* CuMoSe4 [P1], P1 order with 67% unlike pairs: DFT-HSE06 (remark: doubtful: it includes the strain energy of another functional's geometry) E_rel (reference: P1̄ ordering, 0% unlike pairs) 42.48 meV/atom